{"compound": "RbInP", "space_group": "C2/m", "method": "GGA-PBEsol", "transverse wave speed cT in a polycrystalline solid [km/s]": 2.068, "θD from elastic constants [K]": 224.1}
{"compound": "La5Ir2Sn", "space_group": "Fmmm", "system": "point defect Al_Sn, 1-in-4 replacement", "method": "r²SCAN", "a [angstrom]": 11.49, "unit cell dimension b [angstrom]": 11.47, "lattice constant c [angstrom]": 14.15, "average bond length at the dopant site (10 nearest neighbors) [angstrom]": 3.467, "lattice volume change on a per-atom basis [%]": -0.457}
{"compound": "Cs2TaBr6", "space_group": "Fm-3m", "method": "rev-vdW-DF2", "mean density of states in a window of roughly ±0.2 eV centred on EF [states/eV per atom]": 1.127}
{"compound": "Rb4Hg2O", "space_group": "C2/m", "system": "(110) slab, 12.4 Å thick film", "method": "r²SCAN", "average nearest-neighbor distance [angstrom]": 2.729, "z_max − z_min of the slab's atomic positions [angstrom]": 10.98, "minimum interatomic distance [angstrom]": 2.581}
{"compound": "Ba2SrGa", "space_group": "P4/mmm", "system": "point defect K_Ba, 1-in-16 replacement", "method": "GGA-PBEsol", "substitution energy [eV]": 0.84}
{"compound": "In3Ga4P5As2", "space_group": "Cm", "system": "point defect Ga_As× (next to 4 Ga), periodic cell with 42 atoms", "method": "MS1", "remark": "doubtful: the moment doesn't fit the electron count, so bands are partly filled on this k-mesh", "M_tot per cell [μ_B]": 1.109, "largest local magnetic moment (spin contribution) [μ_B]": 0.130}
{"compound": "Ga2Al3O8", "space_group": "C2/m", "system": "(100) surface, 13.5 Å film", "method": "HSEsol", "workfunction [eV]": 7.73}
{"compound": "Fe4AsPO11", "space_group": "P1", "method": "TM", "remark": "not the ground state; doubtful: it includes the strain energy of another functional's geometry", "mixing enthalpy with respect to P-1 Fe4As2O11 and P-1 Fe4P2O11 [meV atom⁻¹]": 3.886}